Calculated properties

titanium silicide TiSi in #62, C_{i}–Va_{Ti} pair by r2SCAN (remark: not checked against measurements; only metastable, as the same atoms are lower as a pair) -> formation energy relative to the most stable C site in the extreme Ti-rich limit, where a native defect has zero formation energy 5.38 eV, formation energy relative to the most stable C site in the extreme Si-rich limit, where a native defect has zero formation energy 0.27 eV, relative formation energy of C (most stable site = 0) at chemical potentials midway between the two limits 1.89 eV
Al2Ti in Cmmm, interstitial C next to a vacancy of Al, vacancy on the 4j Al site, with the a axis shorter than b by PBEsol (remark: not checked against measurements) -> formation energy relative to the most stable C site in the extreme Al-rich limit, where a native defect has zero formation energy 2.23 eV, formation energy relative to the most stable C site in the extreme Ti-rich limit, where a native defect has zero formation energy 1.50 eV, relative formation energy of C (most stable site = 0) at chemical potentials midway between the two limits 1.86 eV